formula & symmetry & functional & conduction-band effective mass [m₀] \\
\hline
KRbCsSb & No. 164 & r2SCAN+rVV10 & 0.20 \\
NaAsP2O8 & No. 12 & r2SCAN meta-GGA & 1.40 \\
Ru2Mn2Ba6Na2O17 & No. 194 & r2SCAN+U & 6.30 \\
SrBSe3 & No. 14 & r2SCAN+rVV10 & 0.74 \\